Bi1 Ge1 Te3(0001) slab (space group R-3), against: InP / band alignment in G0W0 (on r²SCAN's bands) / E$_{vac}$ − E$_{VBM}$ at the G0W0 level: 5.59 eV / electron affinity χ at the G_0W_0 level: 4.65 eV / G0W0 conduction band offset relative to InP for the most stable surface: -0.11 eV / VBO for holes coming from InP (G₀W₀, most stable face): -0.40 eV / minimum carrier injection barrier from InP in G0W0: -0.40 eV
SnSe$_2$ (tin diselenide) (space group I-42d), (101) surface plane / band alignment in G0W0 (on r²SCAN's bands) (remark: about 0.6 eV more on a face of like energy) / E$_{vac}$ − E$_{VBM}$ at the G0W0 level: 6.42 eV / depth of the G0W0 conduction band minimum below the vacuum level at the most stable surface: 4.17 eV; vs experiment: SnSe2 (P-3m1): electron affinity 5.18 eV (n-type)